Computed values

TiSi2O6 (space group C2)
functional: r2SCAN meta-GGA
lattice parameter a: 9.309 Å
lattice parameter b: 4.909 Å
c lattice constant: 5.630 Å
crystal density: 2.583 g cm⁻³
mean nearest-neighbour (NN) spacing: 1.639 Å
cell angle beta (conventional cell): 91.03 degrees